| Crystal | Space group | System | Functional | Remark | Surface energy σ [J m-2] |
|---|---|---|---|---|---|
| RuW4V5 | P4/mmm, no. 123 | (101) slab, 8.9 Å film | AM05 | doubtful: it includes the strain energy of another functional's geometry | 3.87 |
| MgRbSb | P4/nmm, no. 129 | (100) slab, 7.3 Å film | TM | doubtful: it includes the strain energy of another functional's geometry | 0.51 |
| SnPd2Sc | P6_3/mmc, no. 194 | (10-10) slab, 7.7 Å film | DFT (r2SCAN) | - | 1.56 |
| GaMgAs | C2, no. 5 | (100) slab, 7.4 Å film | DFT-PBEsol | - | 0.53 |